Calculated properties

Formula  Symmetry  Method  Remark  Result
Fe8Ga2AlZn  No. 2  optB88-vdW  doubtful: it includes the strain energy of another functional's geometry  E_f -0.11 eV per atom
BaHfSbP  Cm  DFT-r2SCAN  -  E_f -1.09 eV per atom
SrMgO2  No. 129  DD-RSH-CAM  -  theoretical min. direct gap 6.628 eV
LaPd5Sn2  No. 139  DFT-PBEsol  -  bulk modulus 131 GPa